Compound & Space group & System & Functional & Remark & Result \\
\hline
WTiSe2Te2 & P-6m2 & +1.5% biaxial strain in the (0001) plane, other dimensions held & PBE+rVV10L & doubtful: the average over energy may be far from the value at the Fermi level itself, and can even change the other way & density of states within about 0.2 eV of the Fermi level 0.514 states/eV per atom \\
AuScSTe & R3m, #160 & - & DFT-LDA & - & calculated band gap 0.00 eV \\